Simulation summary

crystal & case & functional & remark & energy relative to the antipolar Pbca film [meV per formula unit] \\
\hline
charge-compensated Ga-doped tetragonal ZrO$_{2}$ (P42/nmc) with Ga on 6.25% of cation sites and vacancies on 1.56% of O sites & in-plane cell vectors of the polar phase's (111) plane scaled by -2% biaxial strain, own orientation of lowest energy, one special quasi-random Zr$_{30}$Ga$_{2}$O$_{63}$ cell & r2SCAN+rVV10 & this method missed its lab check & -31.4 \\